formula	symmetry	system	method	remark	result
clean (110) surface of tungsten	-	full inhibitor layer of acetylacetone (enol) (bound by Hacac → C5H7O2* + ½ H2), inhibitor coverage 2.7 nm⁻² (molecules), 1.48 nm² cell	r2SCAN+rVV10	this form may be reached only by further steps	mean length of the C-W bonds to the surface 2.34 Å; mean length of the O-W bonds to the surface 2.16 Å; mean Bader charge of a molecule's largest adsorbed fragment -1.91 e; change in the cell's dipole moment from the uninhibited surface (positive if its positive end points outward) 1.28 e Å
H$_3$O⁺-mediated Si–C bond hydrolysis in SiF$_3$–CH$_3$ (low-k SiCOH cluster model) in aqueous solution	-	1 further explicit water, etchant at 1 mol/L, associative path	DLPNO-CCSD(T)/CBS//B3LYP-D4 plus ωB97M-V/SMD solvation	this method missed its lab check; with so few waters the separated reactants lie too high, so the etchant seems too reactive	Gibbs energy barrier at 25 °C (largest rise from the reactants or any minimum reached first) 210.5 kJ/mol; log10 of the Eyring rate per bond in s⁻¹ (25 °C, 1 mol/L of etchant) -24.1
complex formation step Sn(H$_2$O)$_5$²⁺ + F⁻ ⇄ SnF(H$_2$O)$_3$⁺ + 2 H$_2$O in aqueous medium	-	-	ωB97M-V/SMD//B3LYP-D4 with no outer waters	this method missed its lab check; the method's mean absolute error on like measurements is 8.1 log units	log10 of the binding constant at 25 °C 22.5; standard Gibbs energy of reaction at 25 °C -128.3 kJ/mol
methylated amorphous SiO$_2$ with 2.8 Si-CH$_3$/nm² and 1.4 OH/nm² (model of SiOCH)	-	tricarbonyl(trimethylenemethane)ruthenium adsorbed on a full inhibitor layer of benzoic acid (bound by PhCOOH + OH* → C7H5O2* + H2O; 0.7 per nm²), 10 Pa gas pressure, 1.45 nm² cell	transition-state theory on optB88-vdW//r2SCAN+rVV10	not checked against measurements; one patch of a glass that a learned potential made; the slab may have a lower form; with estimated vibrations	log10 of the equilibrium fractional coverage by the intact molecule, ignoring reactions (250 °C) -6.8
AlMe2Cl adsorbed on bare Co(0001)	-	coverage 1.19 per nm², intact	vdW-DF2	the same calculation in r2SCAN+rVV10 missed its lab check; partly dissociated, with a bond stretched by over 18%; counts from the monomer, though the vapour can be largely dimers; at best metastable, as a reacted form is lower in r2SCAN+rVV10	adsorption energy (negative if bound) -0.74 eV
otherwise H-covered Si(110)	-	reaction SiH2CH3* → SiH* + CH4(g) (elimination from an adsorbed fragment; the group's CH3 leaves with one of its own H atoms) at two bonded surface atoms (Ge-SiH2CH3 and Ge-H), 1.25 nm² cell	RPBE//r2SCAN+rVV10	not checked against measurements	activation barrier (from the start of the path) 2.62 eV; reverse barrier (from the adsorbed products) 1.13 eV
interstitial Mg atom in organosilicate glass (SiCOH) with a single methyl group per Si	-	energetically preferred site of each cell, arithmetic mean over cells	r²SCAN	not checked against measurements; the glass is a bond-switching model	transition level above valence band (+2/0) 3.09 eV
monoclinic ZrO$_2$	No. 14	carbon replacing oxygen (C$_\text{O}$), charge +1, spin 1/2, on the O site with 3 Zr at a mean 2.09 Å, about C1 symmetry, nucleus: O with 1 C at 1.38 Å and 3 Zr at 2.13 to 2.80 Å, 1.38 Å from the atom with the most spin	HSE	this charge is never the stable one	net p spin on the atom (in its PAW sphere) 0.087 electrons
reaction Ir(chd)* → Ir* + chd* on Ir(211)	-	chd: 1,3-cyclohexadiene	rev-vdW-DF2	this method puts whole depositions too far uphill	reaction energy (each species adsorbed separately) -0.10 eV
amorphous indium-gallium oxide (3:1 In:Ga)	-	O atom (bonded to 2 In and 1 Ga; 3.54 Å from the defect) at an O vacancy (charge 0; the missing O was bonded to 1 In and 2 Ga; nearest metals Ga at 2.0 Å, In at 2.0 Å, Ga at 2.7 Å, Ga at 3.2 Å and In at 3.5 Å)	r²SCAN	not checked against measurements; a learned potential made the glass; with the core hole its sign may differ	initial-state O 1s binding-energy shift (relative to its element's mean in the defect-free film) 0.36 eV; initial-state O 1s binding-energy shift (relative to the same atom without the defect) -0.14 eV
C	No. 227	biaxial tension, ε$_{xx}$ = ε$_{yy}$, σ$_{zz}$ = 0, z ⊥ (111)	r²SCAN	-	volume change (at 12% biaxial strain) 24.4 %; volume change (at 14% biaxial strain) 28.7 %; volume change (at 16% biaxial strain) 33.1 %; volume change (at 18% biaxial strain) 37.6 %; volume change (at 20% biaxial strain) 42.1 %; volume change (at 22% biaxial strain) 46.8 %
m-HfO$_2$	-	arsenic replacing oxygen (As$_\text{O}$), O site in a shell of 3 Hf, mean radius 2.08 Å, charge states +2 and +1 with net moments of 1 μB and 0 μB respectively, the +1 state being metastable	DD-r2SCAN	it has rearranged away from the named sites; one charge is never the lowest (negative U); the host also self-traps holes; such values missed their lab check	emission width at 0 K (hole capture at charge +1) 0.50 eV